DFT results

MgHgZn₂S₄ (space group P3m1), P3m1 ordering, 40% unlike pairs; GGA-PBE; V/N: 22 Å^3/atom
TlI, 2D sheet, +0.5% in-plane biaxial strain; r2SCAN meta-GGA (remark: without LO-TO splitting); top zone-centre optical mode: 89 1/cm